Within RPBE ΔSCF on r2SCAN+rVV10 geometries, a surface Mo atom (bonded to 10 Mo, and to 2 C of the adsorbate; 0.1 Å above the adsorbate-free surface's top heavy atom; one of 4 alike) beside reacted Hf(MeCp)2Me(OMe) (rearranged) on bare (110)-oriented molybdenum surface (θ = 0.65 nm⁻²) (remark: its lab check passed, but had no case like this; other products may be lower) is found to have a Mo 3d5/2 BE (vs. E_F, one-point calibration to experiment) of 227.69 eV and a Mo 3d5/2 BE shift from the substrate signal of -0.21 eV.